CaAu6Bi2 (P3m1, trigonal) was studied in ab initio molecular dynamics (r2SCAN, at a learned potential's melting point), where its AIMD crystal volume at the calculated melting temperature equals 22.10 Å^3/atom.
Within ab initio molecular dynamics (r2SCAN, at a learned potential's melting point), CaRhGa6 (P4/mmm) is found to have an AIMD crystal volume at the calculated melting temperature of 19.45 Å^3/atom.